First-principles data

AmBa2S6 (P42/nmc)
functional: r2SCAN+rVV10
calculated minimum direct band gap: 0.21 eV
calculated energy gap including spin-orbit interaction: 0.20 eV

MgSe2 (C2/m)
functional: HSE06 hybrid DFT
calculated minimum direct band gap: 0.57 eV
calculated energy gap including spin-orbit interaction: 0.55 eV
calculated E_g^dir (with SOC): 0.55 eV

H3SbY2 (C2/m)
functional: r2SCAN meta-GGA
calculated minimum direct band gap: 0.63 eV
calculated energy gap including spin-orbit interaction: 0.38 eV

O3Sr (Aea2)
functional: HSE06 hybrid DFT
calculated minimum direct band gap: 4.48 eV
calculated energy gap including spin-orbit interaction: 4.48 eV

B4CeO12V3 (R32)
functional: r2SCAN+U
calculated minimum direct band gap: 0.93 eV

Ca2S4Si (Fddd)
functional: HSE06 hybrid DFT
calculated minimum direct band gap: 3.88 eV
calculated energy gap including spin-orbit interaction: 3.72 eV

CsF5Hg2 (Immm)
functional: HSE06 hybrid DFT
calculated minimum direct band gap: 3.74 eV
calculated energy gap including spin-orbit interaction: 3.11 eV
calculated E_g^dir (with SOC): 3.57 eV

Ba2F2O9Ti4 (C2/m)
functional: HSE06 hybrid DFT
calculated minimum direct band gap: 4.27 eV
calculated energy gap including spin-orbit interaction: 4.11 eV